Calculated properties

Calculations on gaseous Zr(NMe2)2(OH)2 (name: bis(dimethylamido)dihydroxozirconium) with binary-encounter-Bethe (BEB) theory on G0W0 levels//ωB97X-D3(BJ) (remark: not checked against measurements) yield an electron-impact total ionization cross section (TICS) at 70 eV of 26.8 Å², an electron-impact total ionization cross section (TICS) at 100 eV of 26.3 Å², an electron-impact total ionization cross section (TICS) at 200 eV of 21.1 Å², an electron-impact total ionization cross section (TICS) at 500 eV of 12.5 Å² and an electron-impact total ionization cross section (TICS) at 1000 eV of 7.62 Å².

With r²SCAN ΔSCF on r²SCAN+rVV10 geometries, we obtain for an O atom (bonded to C, and to Si of the surface) of intact adsorbed acetylacetone (enol) on bare Si0.5Ge0.5(100), with buckled dimers (p(2×2)) (coverage 0.82 per nm²) (remark: not checked against measurements; one random arrangement of the alloy) a core-level shift (CLS) of O 1s with respect to O bound to C in the free acetylacetone molecule of -0.38 eV, an initial-state part of the O 1s shift (relative to O bonded to C in gaseous Hacac) of 1.49 eV and a final-state relaxation contribution to the O 1s core-level shift, referenced to O bonded to C in the free Hacac molecule of -1.87 eV.

With ωB97M-V//ωB97X-D3(BJ), we obtain for the gas-phase dissociative electron attachment e⁻ + Cr(CO)5(CNMe) → Cr(CO)4(CNMe)⁻ + CO (CNMe: methyl isocyanide) (remark: not checked against measurements; the double hybrid and the other functionals disagree) a thermodynamic threshold energy at 0 K of 0.27 eV.

With DD-r²SCAN, we obtain for Ta$_{Hf}$–C$_{O}$ in monoclinic hafnium dioxide (P2$_1$/c) (most stable geometry for each charge state) (remark: its two charges lie on unlike sites or axes; not checked against measurements) a (-/2+) CTL above the VBM of 3.12 eV, a rate of change with pressure of E$_T$ − E$_V$ for the (+2/-1) level of 8 meV/GPa and a d[E$_C$ − ε(+2/-1)]/dP of -1 meV/GPa.

With rev-vdW-DF2, we obtain for PH2 adsorbed on Co/Si-terminated CoSi2(110) a total net Bader charge summed over the adsorbate atoms of -0.35 e, an adsorbate-induced work function change, one adsorbate per 1.21 nm² of -0.34 eV and an upper end of the adsorbate's harmonic vibrational spectrum of 2345 1/cm.

Calculations on a C atom (in C4H10O2Sb; bonded to 2 H, O and C; one of 2 alike) of the adsorbed product of the step N-H* + Sb(OEt)3 → N-Sb(OEt)2* + EtOH on (0001) surface of β-Si$_3$N$_4$ with NH$_2$ and NH coverages of 6.0 and 6.0 nm⁻² (at a coverage of 0.67/nm²) with PBEsol ΔSCF on r²SCAN+rVV10 geometries (remark: not checked against measurements; the product may have lower forms; less sure, as electrons probably drifted into a level that the hole pulls down) yield a core-level C 1s binding-energy shift (relative to C bonded to 2 H, O and C in gaseous Sb(OEt)3) of -1.76 eV.

Calculations on the product complex of the gas-phase silylation Pt(acac)2 + SiHCl3 → Pt(SiCl3)(acac) + Hacac (singlet; Hacac: acetylacetone (enol), acac: acetylacetonate) with PW6B95-D3(BJ)//ωB97X-D3(BJ) (remark: not checked against measurements) yield a ΔH_298 with respect to the isolated reactants of -82.7 kJ/mol.

With r2SCAN, we obtain for vacancy-assisted Fe migration in vanadium(III) nitride (VN) (P$\bar{6}$m2) (on the N sublattice, in a pair with one N vacancy) a Bader charge of Fe in the lowest-energy configuration of -0.95 e, a local magnetic moment on Fe in the most stable configuration of 0.21 Bohr magnetons, a ground-state relaxation volume of 8.8 Å^3, a minimum Fe-N distance in the ground state of 1.96 angstrom and a minimum Fe-V distance in the ground state of 2.04 angstrom.

Calculations on O interstitial at the asymmetric Σ75 (3 $\bar{4}$ 0)/(2 $\bar{1}$1 10) grain boundary in fcc Ir (misorientation 52.2°) (132 sites prescreened with a machine-learned potential, this one at rank 94 from the most stable, 0.9 solute atoms per square nanometre) with PBEsol + Landauer transport (remark: the same calculation in r2SCAN missed its lab check on pure metals' clean boundaries; the solute changed the boundary's structure) yield a change in specific resistance relative to the clean grain boundary of 0.049 fΩ m², a resistance-area product of 0.622 fΩ m², a mean electron reflection probability for incidence from the (3 $\bar{4}$ 0) grain of 56.3 %, a mean electron reflection probability for incidence from the (2 $\bar{1}$1 10) grain of 55.6 % and a ballistic Landauer conductance per unit area of 0.9003 ×10¹⁵ S/m².

With DD-PBE0 on HSE06 geometries, we obtain for Ga on Si's site next to interstitial Mn in diamond cubic Si (Fd-3m) (charge +1, spin 5/2, about C3v symmetry, nucleus: Mn with 1 Ga at 2.47 Å and 9 Si at 2.52 to 2.82 Å, part of the defect and with the most spin) (remark: not checked against measurements) an e²Qq/h (⁵⁵Mn) of -13.8 MHz.

With PBEsol, we obtain for Mn substituting for Mo at the (112)[1-10] symmetric tilt grain boundary in C11b MoSi2 (one solute atom per 0.82 nm²) (remark: not checked against measurements) a solute segregation energy to the energetically preferred site from a substitutional site in bulk MoSi$_2$ (negative if bound) of -0.22 eV.

With r2SCAN, we obtain for Bi at the Mo Σ3 (112) symmetric tilt GB with [1$\bar{1}$0] tilt axis (bcc) (Γ = 1/0.73 atoms/nm²) (remark: this method missed its lab check) an E$_{seg}$,min (from a bulk Mo substitutional site, negative if bound) of -0.47 eV.

With r²SCAN+rVV10, we obtain for indium and lanthanum co-doped AlN, hexagonal BN-like polymorph with planarity enforced, 12.5% and 12.5% of cation sites respectively (zero external stress, random alloy modelled by one Al$_{36}$In$_6$La$_6$N$_{48}$ SQS) (remark: not checked against measurements) an energy relative to the wurtzite phase of 306.6 meV per formula unit.

With r²SCAN+rVV10 on rev-vdW-DF2 geometries, we obtain for an ordered monolayer of the sulfonic acid C8H18O3S (R-SO3H → RSO3* + H*, R = octyl, H* on a surface anion) on uncoated hexagonal La$_2$O$_3$ (0001) (surface density 4.99 molecules per nm², 2 in each cell) (remark: this kind of calculation missed its lab check; such changes were mostly too negative; includes a rearrangement of the surface) a ΔWF upon coating (vacuum-level offset, band bending not included) of -1.53 eV.

With r²SCAN molecular dynamics, we obtain for the recoil ejection of AlCl from the surface of initially adsorbate-free Al(111) slab with Cl added at an areal density of 7.3 nm⁻² (kick along the outward normal to the group fragment of 1 Al and 1 Cl as a whole with ligands that it shared with its neighbours, which has 8 Al-Al and 1 Cl-Al bonds to the surface and whose Al lies 5.72 Å below the highest atom, 0.83 nm² cell at 0 K, one trajectory after a recoil of 3.503 eV) a force pulling the fragment of 1 Al and 1 Cl back (at 16.35 fs) of 1.27 eV/Å, a force pulling the fragment of 1 Al and 1 Cl back (at 33.79 fs) of 1.05 eV/Å, a force pulling the fragment of 1 Al and 1 Cl back (at 52.54 fs) of 0.96 eV/Å, a force pulling the fragment of 1 Al and 1 Cl back (at 76.33 fs) of 0.97 eV/Å, a force pulling the fragment of 1 Al and 1 Cl back (at 100.95 fs) of 0.86 eV/Å and a force pulling the fragment of 1 Al and 1 Cl back (at 132.11 fs) of 0.59 eV/Å.

With rev-vdW-DF2, we obtain for an ordered monolayer of the carboxylic acid C7HF5O2 (R-COOH → RCOO* + H*, R = pentafluorophenyl, H* on a surface anion) on anatase-type TiO$_2$ with a clean exposed (101) plane (surface density 2.58 molecules per nm², 1 in each cell) (remark: this kind of calculation missed its lab check; such tilts were far too large) a chain tilt angle from the surface normal of 53 °.

Calculations on interstitial Fe in alpha-Al2O3 (R-3c) (neutral, 2 unpaired electrons, averaged over directions) with HSE06 (partly with r²SCAN force constants) + T-matrix and Boltzmann transport (remark: the same calculation in r2SCAN missed its lab check; leaves out scattering by the defect's spin or reorientation; may not be converged in the phonon mesh) yield a lattice thermal conductivity at 300 K for a defect concentration of 1 × 10¹⁷ cm⁻³ of 37.3 W/m-K, a κ$_L$ at 300 K with 1 × 10¹⁸ defects/cm³ of 37.1 W/m-K, a k$_L$ (300 K, defect conc. 1e19 cm⁻³) of 35.1 W/m-K, a κ$_{ph}$ (T = 300 K, N$_{def}$ = 1 × 10²⁰ cm⁻³) of 25.5 W/m-K and a phononic thermal conductivity at 300 K with 1 × 10²¹ defects per cubic centimetre of 11.3 W/m-K.

Calculations on perovskite-type BaZrO$_3$ co-doped on the Zr sublattice with 1 Sc and 1 Ta per 8 formula units (most stable configuration found, fully relaxed, P2/m symmetry, pseudocubic a ≤ b ≤ c) with LDA (remark: not checked against measurements; its symmetry isn't settled) yield an a-axis lattice constant of 4.118 angstrom, a unit cell parameter b of 4.125 angstrom, a lattice parameter c of 4.138 angstrom, a formula-unit volume of 70.29 Å^3 and an average bond angle at the anions bridging octahedra of 173.5 °.

With r2SCAN, we obtain for antipolar orthorhombic (Pbca) HfO2 with Ga on 9.38% of the cation sites and V on 9.38% of the cation sites (stress-free, one quasi-random Hf26Ga3V3O64 cell) (remark: not checked against measurements) an energy relative to the polar orthorhombic Pca2_1 phase of 42.1 meV per formula unit.

With PBEsol, we obtain for a single Ag adatom at an A step (with a square microfacet) of Ru(0001) an E(step foot) − E(terrace) of -0.700 eV.

Calculations on H$_{i}$–Be$_{B}$ in cubic boron monoarsenide (charge 0, Cs symmetry, local vibrational mode: the 2nd highest of 5, mainly a stretch of As-H) with r2SCAN yield a Δω$_{harm}$ (H→D at the defect) of -318.9 1/cm and a harmonic H/D frequency ratio with the defect's H replaced by D of 1.349.

With RPBE//rev-vdW-DF2, we obtain for Al(EtCp) adsorbed on Al/Ru-terminated RuAl(110) (remark: the same calculation in rev-vdW-DF2 missed its lab check) an energy of adsorption (negative = exothermic) of -2.10 eV and a formation energy referenced to solid Al and gas-phase CH$_4$ and H$_2$ of 6.61 eV.

With rev-vdW-DF2, we obtain for the splitting of surface-bound CH$_3$CH into surface-bound CH$_3$C and one hydrogen adatom on the nickel/silicon-terminated (010) face of NiSi (b the shortest axis, c the longest) (remark: this method missed its lab check) an activation barrier relative to the adsorbed reactant of 0.82 eV.

Calculations on O_i in a-Ga-Zn-O (Ga:Zn = 2:1) (site whose charge-0 minimum is a peroxide ion, with neighbours Ga (1.96 Å), Zn (2.02 Å) for one O and Zn (1.98 Å), Ga (1.98 Å) for its partner O) with DD-PBE0 (remark: a learned potential made the glass; not checked against measurements, and a related check on crystals missed; one site in one model; includes a lasting rearrangement of the glass) yield a (2-/0) CTL below the CBM of 2.22 eV and a (2-/0) CTL above the VBM of 2.27 eV.